At the r²SCAN level, titanium at the [1-10] tilt Σ11 (113) symmetric coincidence-site-lattice grain boundary in FCC Rh (one solute per 0.84 nm² of boundary area) (remark: not checked against measurements) shows a free-surface segregation energy, ΔE_seg^FS, relative to substitutional solute in bulk Rh, with the solute where cleavage leaves it (negative = segregation favored) of 0.03 eV.